Calculated properties

4H-silicon carbide, oxygen interstitial paired with magnesium replacing silicon, 4H polytype, charge -2, C1 symmetry, atom: the defect's O, with 1 C, 1 Si and 1 Mg as neighbours by DFT (r2SCAN) -> on-site IFC along the stiffest principal axis (rest of the lattice fixed) 58.6 eV/Å², self-force constant along the middle principal axis with the rest of the lattice frozen 21.7 eV/Å², lowest eigenvalue of the single-atom Hessian (all other atoms frozen) 2.81 eV/Å²
diamond cubic silicon, oxygen interstitial paired with a substitutional sulfur impurity, charge 0, Cs symmetry, atom: the defect's S, with 3 Si and 1 O as neighbours by DFT (r2SCAN) -> on-site IFC along the stiffest principal axis (rest of the lattice fixed) 15.3 eV/Å², self-force constant along the middle principal axis with the rest of the lattice frozen 6.54 eV/Å², lowest eigenvalue of the single-atom Hessian (all other atoms frozen) 5.09 eV/Å²
wurtzite gallium nitride, fluorine interstitial, charge +1, C1 symmetry, atom: the defect's F, with 1 N and 1 Ga as neighbours by DFT (r2SCAN) -> on-site IFC along the stiffest principal axis (rest of the lattice fixed) 27.5 eV/Å², self-force constant along the middle principal axis with the rest of the lattice frozen 4.68 eV/Å², lowest eigenvalue of the single-atom Hessian (all other atoms frozen) 0.74 eV/Å²
monoclinic HfO2 [P21/c], Mg on Hf's site next to N on O's site, charge 0, at a 3-fold site of O, C1 symmetry, atom: the defect's N, with 1 O, 2 Hf and 1 Mg as neighbours by DFT (r2SCAN) -> on-site IFC along the stiffest principal axis (rest of the lattice fixed) 32.3 eV/Å², self-force constant along the middle principal axis with the rest of the lattice frozen 17.4 eV/Å², lowest eigenvalue of the single-atom Hessian (all other atoms frozen) 7.89 eV/Å²
alpha-quartz silica [#154], oxygen interstitial paired with sulfur replacing oxygen, charge +1, C1 symmetry, atom: the defect's O, with 1 S and 1 Si as neighbours by DFT (r2SCAN) -> on-site IFC along the stiffest principal axis (rest of the lattice fixed) 46.3 eV/Å², self-force constant along the middle principal axis with the rest of the lattice frozen 16.5 eV/Å², lowest eigenvalue of the single-atom Hessian (all other atoms frozen) 3.21 eV/Å²
α-alumina, silicon replacing aluminum, charge +1, C3 symmetry, atom: the defect's Si, with 6 O as neighbours by DFT (r2SCAN) -> on-site IFC along the stiffest principal axis (rest of the lattice fixed) 28.7 eV/Å², self-force constant along the middle principal axis with the rest of the lattice frozen 28.6 eV/Å², lowest eigenvalue of the single-atom Hessian (all other atoms frozen) 26.3 eV/Å²
w-aluminum nitride, hydrogen interstitial paired with scandium replacing aluminum, charge +1, Cs symmetry, atom: the defect's H, with 1 N as neighbours by DFT (r2SCAN) -> on-site IFC along the stiffest principal axis (rest of the lattice fixed) 37.2 eV/Å², self-force constant along the middle principal axis with the rest of the lattice frozen 3.38 eV/Å², lowest eigenvalue of the single-atom Hessian (all other atoms frozen) 3.19 eV/Å², harmonic zero-point energy difference (H minus D) 89 meV
hafnon (hafnium silicate), titanium replacing hafnium paired with fluorine replacing oxygen, charge +1, Cs symmetry, atom: the defect's F, with 1 Si and 1 Hf as neighbours by DFT (r2SCAN) -> on-site IFC along the stiffest principal axis (rest of the lattice fixed) 27.6 eV/Å², self-force constant along the middle principal axis with the rest of the lattice frozen 5.95 eV/Å², lowest eigenvalue of the single-atom Hessian (all other atoms frozen) 3.39 eV/Å²
β-silicon nitride, magnesium replacing silicon paired with hafnium replacing silicon, charge -1, C1 but nearly Cs symmetry, atom: the defect's Mg, with 4 N as neighbours by DFT (r2SCAN) -> on-site IFC along the stiffest principal axis (rest of the lattice fixed) 26.2 eV/Å², self-force constant along the middle principal axis with the rest of the lattice frozen 20.0 eV/Å², lowest eigenvalue of the single-atom Hessian (all other atoms frozen) 10.6 eV/Å²
m-zirconia, hydrogen interstitial paired with silicon replacing zirconium, charge +1, C1 symmetry, atom: the defect's H, with 1 O as neighbours by DFT (r2SCAN) -> on-site IFC along the stiffest principal axis (rest of the lattice fixed) 37.2 eV/Å², self-force constant along the middle principal axis with the rest of the lattice frozen 4.14 eV/Å², lowest eigenvalue of the single-atom Hessian (all other atoms frozen) 2.35 eV/Å², harmonic zero-point energy difference (H minus D) 89 meV
zinc-blende Si0.5Ge0.5, boron interstitial, an ordered alloy, charge -1, Cs symmetry, atom: the defect's B, with 3 Si and 1 Ge as neighbours by DFT (r2SCAN) (remark: the defect has a further local mode, which wasn't calculated; may depend on the cell's size and k-points) -> on-site IFC along the stiffest principal axis (rest of the lattice fixed) 16.3 eV/Å², self-force constant along the middle principal axis with the rest of the lattice frozen 14.6 eV/Å², lowest eigenvalue of the single-atom Hessian (all other atoms frozen) 9.37 eV/Å²
cubic yttrium oxide [#206], silicon replacing yttrium, charge +1, C2 symmetry, atom: the defect's Si, with 4 O as neighbours by DFT (r2SCAN) -> on-site IFC along the stiffest principal axis (rest of the lattice fixed) 37.1 eV/Å², self-force constant along the middle principal axis with the rest of the lattice frozen 32.9 eV/Å², lowest eigenvalue of the single-atom Hessian (all other atoms frozen) 32.0 eV/Å²